First-principles data

[DFT-r2SCAN] amorphous mixed oxide of indium, gallium and zinc in the atomic proportions 1:3:6, 12 O atoms (those within 4 Å of the defect) at an O vacancy holding one H (charge +1; as H on metal; the missing O was bonded to 1 In, 1 Ga and 1 Zn; nearest metals Ga at 2.0 Å, Zn at 2.3 Å, In at 2.7 Å, Zn at 3.3 Å and Zn at 3.5 Å) (remark: not checked against measurements; a learned potential made the glass; includes a lasting rearrangement of the glass; without the cell's charged background, about 0.2 eV higher per unit of positive charge): mean initial-state chemical shift in O 1s binding energy with respect to the same sites in the defect-free host = 0.13 eV
[PBE0-D3(BJ)/SMD//B3LYP-D4] aqueous-phase Si-C bond scission by acidic hydrolysis (H3O⁺) in the Si(OH)3-CH(SiH3)2 cluster model of SiC or SiCO, 3 extra explicit H2O, [etchant] = 1 M, dissociative mechanism (remark: this method missed its lab check; probably too high, as the hydronium must stay beside the bond): Gibbs free energy of activation ΔG‡ at 25 °C for the greatest climb from the reactants or any previously reached minimum = 167.4 kJ/mol, log10(k_Eyring/s⁻¹) per bond at 25 °C with 1 mol/L etchant = -16.5
[DFT-r2SCAN] amorphous InGaZnO4, Ga atom (bonded to 4 O at 1.79 to 1.90 Å), defect-free, quenched sample 4 (remark: such values missed their lab check; a learned potential made the glass): NQCC C_Q for Ga-71 = -24.3 MHz, EFG tensor asymmetry = 0.30
[DFT-r2SCAN] Ti at the Σ9 (221)[1-10] symmetric tilt grain boundary in fcc Cu, on Cu sites, solute coverage 5.21 atoms/nm² (remark: the solute changed the boundary's structure): min. Ti-Ti interatomic distance, d_min = 2.53 angstrom, minimum Ti-Cu distance = 2.70 angstrom, Bader-analysis charge state of the titanium solute (negative = electrons gained) = 1.12 e, solute-induced expansion normal to the boundary (relative to the clean boundary) = 0.18 angstrom
[PBE0-D3(BJ)//ωB97X-D3(BJ)] the gas-phase dissociative electron attachment e⁻ + AlH2Me → AlH2 + CH3⁻ (remark: not checked against measurements): 0 K thermochemical threshold energy = 3.43 eV
[RPBE//r²SCAN+rVV10] F-terminated wurtzite ZnO(10-10) with 11.9 F/nm², ligand transfer F* + Si(CH3)3(NMe2) → NMe2* + SiF(CH3)3, which hands NMe2 to a top Zn atom (originally bonded to 4 F and 1 O), cell area 1.34 nm² (remark: r2SCAN+rVV10 missed its lab check on barriers; a higher saddle may lie on the way; a spin crossing wasn't calculated; the barrier may be largely the molecule's release from another site; the path was followed in a higher electronic state; the surface is metastable, as it has a lower form): intrinsic barrier from the adsorbed state = 1.96 eV, TS energy relative to separated reactants = 1.53 eV
[r²SCAN+rVV10] bare Rh(111), N atom (in C6H18N3Si; bonded to 2 C and Si) of reacted SiH(NMe2)3 (split into C6H18N3Si (on Rh) and H (on Rh)), coverage 1.01 per nm² (remark: other products may be lower): interatomic distance between bonded N and C atoms = 1.45 angstrom, interatomic distance between bonded N and Si atoms = 1.73 angstrom, Δz above the uppermost heavy atom of the adsorbate-free surface = 3.5 angstrom
[harmonic transition-state theory on RPBE//rev-vdW-DF2] cyclo[C(C(C)(CH))CHCHC(CH2)CHCH](ads) + O(ads) → cyclo[C(C(C)2)CHCHC(CH2)CHCH](ads) + OH(ads) on Ru(0001): log₁₀(k1/s⁻¹), forward step, per site with θ = 1 for each adsorbed reactant, T = 200 °C = -2.0, log₁₀(k1/s⁻¹), forward step, per site with θ = 1 for each adsorbed reactant, T = 300 °C = 0.7, log₁₀(k1/s⁻¹), forward step, per site with θ = 1 for each adsorbed reactant, T = 400 °C = 2.6, log10 kb (s⁻¹ per site, unit coverages) at 300 °C = 5.3
[HSE06-D3(BJ)//r²SCAN+rVV10] a-HfO2 (6.7 OH/nm²), reaction Hf(NEtMe)4 → HfC12H32N4(H)* (in which the surface's O-H bond parts, with what it took from the surface in brackets; Hf(NEtMe)4 = tetrakis(ethylmethylamido)hafnium) at a full inhibitor layer of acetylacetone (enol) (bound by Hacac + OH* → C5H7O2* + H2O; 3.3 per nm²), supercell area of 1.19 nm² (remark: not checked against measurements; crowded by its periodic images; one patch of a glass that a learned potential made): transition-state energy relative to the adsorbed state = 1.55 eV
[DFT-r2SCAN] ZnO (P63mc) with Sc on 2.78% of the Zn sites (1.2×10²¹ cm⁻³), periodic array of neutral dopants, at the undoped r2SCAN lattice, no spin-orbit coupling (remark: not checked against measurements): Ω_cell × rms electron–dopant matrix element Mkk′ for k and k′ 0.60 Å⁻¹ apart at 1.05 eV from the band edge = 21 eV Å³
[binary-encounter-Bethe (BEB) theory on Hartree-Fock orbitals with an ωB97M-V threshold] gaseous Me2O, name: dimethyl ether (remark: not checked against measurements): total ionization cross section at an incident electron energy of 100 eV = 7.18 Å², total ionization cross section at an incident electron energy of 200 eV = 5.90 Å², total ionization cross section at an incident electron energy of 500 eV = 3.54 Å², total ionization cross section at an incident electron energy of 1000 eV = 2.17 Å²
[DFT-r2SCAN] fcc Cu(111) / AlAu2-terminated P21/m AuAl(101) junction, bottom-up sequence, lattice matching 11:2 (surface cells), largest strain 2.1%, in-plane rotation of close-packed rows 7° per successive crystal (remark: an idealized interface): vertical spacing between the top Cu plane and the bottom AuAl plane = 2.25 angstrom, nearest-neighbor Cu-Al separation between the lower Cu and the upper AuAl = 2.43 angstrom, nearest-neighbor Cu-Au separation between the lower Cu and the upper AuAl = 2.55 angstrom
[rev-vdW-DF2] free-standing InSe monolayer with Te at the Se site (remark: not checked against measurements): E_f (q = 0) vs. solid Te and solid Se = 0.43 eV
[CCSD(T)//ωB97X-D3(BJ)] gas-phase ion-pair formation e⁻ + BH(OEt) → BH⁻ + OEt⁺ (rearranged) + e⁻ (remark: not checked against measurements): 0 K thermochemical threshold energy = 11.21 eV
[rev-vdW-DF2] H–Si(111) (one H on each surface Si), ordered monolayer of the alkene C10H20 (Si-H* + R-CH=CH2 → Si-CH2CH2R*, R = octyl), 5.21 molecules/nm², 2 per cell: number of gauche defects in the chains = 0 per cell, mean number of adsorbate–substrate bonds = 1 per molecule, average adsorbate–substrate bond length d(C–Si) = 1.92 angstrom
[transition-state theory on ωB97M-V//r²SCAN+rVV10] α-cristobalite SiO2(101) with 4.9 single silanols per nm², reaction O-Si(nPr)Cl2* + H2O → O-Si(nPr)Cl(OH)* + HCl (co-reactant's ligand exchange; following O-H* + Si(nPr)Cl3 → O-Si(nPr)Cl2* + HCl; the grafted Si is bonded to one O of the surface), 1.63 nm² cell (remark: r2SCAN+rVV10 missed its lab check on barriers): log10 r (r in s⁻¹ per free site), from the gas phase at 1 Torr and 100 °C = -0.8, log10 r (r in s⁻¹ per free site), from the gas phase at 1 Torr and 200 °C = -0.3, log10 r (r in s⁻¹ per free site), from the gas phase at 1 Torr and 300 °C = 0.0, log10 r (r in s⁻¹ per free site), from the gas phase at 1 Torr and 400 °C = 0.3, log10 of the surface reaction rate constant in s⁻¹, starting from the adsorbed state, at 100 °C = 3.3, log10 of the surface reaction rate constant in s⁻¹, starting from the adsorbed state, at 200 °C = 5.1
[RPBE] β-LiAl (Fd-3m) (remark: not checked against measurements): ρ₀ × λ, isotropic constant electron mean free path = 32.1 ×10⁻¹⁶ Ω m²
[rev-vdW-DF2] S in place of one Al atom 4.3 Å below the Al/Rh-terminated RhAl(110) surface: z(S) − z(top atoms of clean surface) = -4.06 angstrom, distance of S from the ideal lattice position = 0.25 angstrom, nearest S–Rh separation = 2.32 angstrom, Bader charge on S = -0.33 e, maximum displacement of the host atoms = 0.08 angstrom
[DFT-HSE06] α-Al2O3 (R-3c), Na on Al's site: zero-phonon line (ZPL) for electron capture at q = -1 = 6.54 eV, relaxation energy E_rel (electron capture, initial charge -1) = 1.53 eV, average phonon energy for electron capture in charge state -1 = 85 meV, S (Huang–Rhys, lower bound) for e⁻ capture at q = -1 = 18.0, classical electron capture barrier ΔEb (initial charge -1) = 4.10 eV, vertical emission energy for radiative electron capture by the -1 state = 5.01 eV
[PBEsol + Landauer transport] Cl substituting for Si at the (011) twin boundary in C54 TiSi2, 0.88 solute atoms per nm², with a the shortest axis and c the longest (remark: the same calculation in r2SCAN missed its lab check on pure metals' clean boundaries): ΔγGB (specific resistance change from the clean GB) = 0.165 fΩ m², areal resistance = 0.944 fΩ m², ⟨R⟩, average electron reflection probability = 36.6 %, Landauer conductance per unit area = 0.3877 ×10¹⁵ S/m²
[DFT-PBEsol] trigonal Ta2N (P-3m1), random substitution of tantalum by silicon, concentration 18% on the tantalum sublattice, 12.1 per 100 sites overall (remark: the lattice partly rebuilt itself on relaxing; a cell changed shape, which a film might not allow): RMS atomic displacement from lattice sites = 0.31 angstrom, largest principal strain against the perfect crystal at equal volume (in any cell, uncertain by up to 2 points) = 4.5 %
[PBE0-D3(BJ)//ωB97X-D3(BJ)] gas-phase dissociative electron attachment e⁻ + AlMe2(SH) → AlMe2⁻ + SH (remark: not checked against measurements): 0 K thermochemical threshold energy = 3.32 eV
[DFT (LDA)] polar orthorhombic (Pca21) HfO2 with Ti on 6.25% of the cation sites, stress-free, one Hf30Ti2O64 SQS, homogeneous ferroelectric reversal along the tetragonal-mediated path (remark: the same calculation in r2SCAN+rVV10 missed its lab check; real films switch at far lower fields): Ec (intrinsic, max. path slope, forward) = 16.1 MV/cm, intrinsic coercive field from the maximum slope of the switching path, backward = 20.5 MV/cm
[r²SCAN+rVV10//rev-vdW-DF2] reaction AlH3(N(CH3)3)* → AlH3* + N(CH3)3* on Al/Sc-terminated Al3Sc(111) precovered with 10.3 Sc per nm², A = 1.16 nm² (remark: the same calculation in rev-vdW-DF2 missed its lab check on clean surfaces' barriers; may include the slab's own magnetism; the clean surface's value is doubtful; further bonds break past the saddle): ΔETS relative to the clean surface (gas-phase reference for both) = -1.46 eV
[DFT-r2SCAN] bcc Mo Σ9 (221)[1-10] symmetrical tilt grain boundary containing Ta, 1.12 solutes per nm² of boundary (remark: this method missed its lab check): minimum segregation energy over all sites, relative to the most stable bulk Mo site (negative if bound) = -0.37 eV
[harmonic transition-state theory on r²SCAN+rVV10//rev-vdW-DF2] H-H bond scission in adsorbed H2 to give 2 H* on Ni(111) (remark: the same calculation in rev-vdW-DF2 missed its lab check on barriers; it probably has a faster way to split): log10 kf(200 °C) in s⁻¹ = 13.0, log10 kf(300 °C) in s⁻¹ = 13.1, log10 kf(400 °C) in s⁻¹ = 13.1, log10 kb (s⁻¹ per site, unit coverages) at 300 °C = 6.6, log10 of the reaction probability per gas-surface collision at 300 °C = 0.0
[DFT-r2SCAN] 2H-WS2, defect pair of a hydrogen interstitial and a hydrogen interstitial (H_{i}–H_{i}), 2H polytype, experimental lattice constants, charge state 0 (remark: such values missed their lab check, which had only other elements): initial-state S 2p core-level binding-energy shift relative to the perfect crystal, averaged over 6 atoms 2.4 Å from the defect center = 0.02 eV, initial-state W 4f core-level binding-energy shift relative to the perfect crystal, averaged over 6 atoms 3.6 Å from the defect center = 0.02 eV, initial-state S 2p core-level binding-energy shift relative to the perfect crystal, averaged over 2 atoms 3.9 Å from the defect center = 0.00 eV, initial-state W 4f core-level binding-energy shift relative to the perfect crystal, averaged over 6 atoms 4.8 Å from the defect center = -0.03 eV
[PBE0-D3(BJ)/SMD//B3LYP-D4] conversion of HCl + Zr(OH)3(OHf(OH)3) to HfCl(OH)3 + Zr(OH)4 in water, 1 molar in pure water, molecules treated as undissociated, explicit solvent omitted (remark: checked against only a few measurements): reaction Gibbs energy ΔrG at 25 °C = -40.4 kJ/mol
[LAK on r²SCAN geometries] amorphous Ga2O3, Ga atom (neighbours O at 1.89, 1.92 and 2.01 Å; nearest metal Ga at 2.89 Å; 1.85 Å from the defect) with the most spin in its sphere at an O vacancy (charge +1; the missing O was bonded to 2 Ga; nearest metals Ga at 1.9 Å, Ga at 2.9 Å, Ga at 3.1 Å, Ga at 3.4 Å and Ga at 3.5 Å) (remark: not checked against measurements; a learned potential made the glass; the isotropic part lacks core polarization; this form is never the stable one in HSE06): ⁶⁹Ga isotropic HFC constant = 4878 MHz, ⁶⁹Ga principal hyperfine coupling (smallest in magnitude) = 4792 MHz, gallium-69 principal hyperfine parameter A of intermediate magnitude = 4797 MHz, largest-magnitude principal component of the gallium-69 hyperfine interaction = 5046 MHz
[DFT (LDA)] tetragonal P42/nmc phase of HfO2 with 6.25% of its cations replaced by La, one adjacent cation plane after another along the c axis of the polar phase, and 1.56% of its O atoms removed for charge neutrality, relaxed lattice, Hf30La2O63 simulation cell (remark: not checked against measurements; the tetragonal cell is distorted, and is tetragonal only on average): smallest pseudocubic lattice constant = 5.052 angstrom, median of the three pseudocubic lattice parameters = 5.063 angstrom, longest cell edge in the pseudocubic setting = 5.101 angstrom
[ωB97M-V//ωB97X-D3(BJ)] gas-phase fragmentation of the ZrCl3Br⁻ anion to ZrCl2Br⁻ and atomic chlorine (remark: not checked against measurements; a ground state's spin is unsure; spin-contaminated): dissociation energy D_0 = 5.15 eV
[scalar-relativistic r²SCAN] free pair of neutral phosphorus and nickel atoms, lowest-lying state found, classical elastic scattering, repulsive part of the interaction, vs. relative kinetic energy (remark: not checked against measurements): transport cross-section σtr at E = 100 eV = 2.81 Å², transport cross-section σtr at E = 300 eV = 1.74 Å², transport cross-section σtr at E = 1000 eV = 0.893 Å², transport cross-section σtr at E = 3000 eV = 0.418 Å²